ZnMn2TiO6 (R3)
functional: HSE06
net magnetic moment: 0.2 μB per atom

BaNiBiO6 (P312), on the lattice of BaPtBiO6
functional: mTASK
net magnetic moment: 0.1 μB per atom

CaSb2RuO6 (R3), uniaxially strained by -3% along [0001]
functional: r2SCAN
net magnetic moment: 0.2 μB per atom

CrMn2I6 (C2/m), +1% biaxial strain parallel to (001)
functional: rev-vdW-DF2
net magnetic moment: 1.6 μB per atom

VF4 (P2_1/c), AFM, alternating (001) planes
functional: HSE06+D3(BJ)
net magnetic moment: 0.0 μB per atom

PtCo4Ni3 (Pmm2), +2% biaxial strain parallel to (010)
functional: HISS
remark: doubtful: the cells may be in different spin or electronic states, so their differences needn't come from the stated change
net magnetic moment: 1.4 μB per atom

TiWAl10 (P312), +1.5% biaxial strain in the (0001) plane
functional: rVV10
remark: doubtful
net magnetic moment: 0.0 μB per atom

LaCrC2 (Amm2), at 2 GPa
functional: rSCAN
net magnetic moment: 0.4 μB per atom

AgCo4 (I4/m), under biaxial strain of +3% in the (001) plane, other dimensions fixed
functional: r2SCAN
net magnetic moment: 1.5 μB per atom

FeRh3Ni3 (I4mm)
functional: LDA
net magnetic moment: 0.5 μB per atom

Co2NiPd (P2_1/m)
functional: r2SCAN
net magnetic moment: 1.2 μB per atom

TiMnO4 (P2_1/c), -1% biaxial strain parallel to (001)
functional: r2SCAN
net magnetic moment: 0.0 μB per atom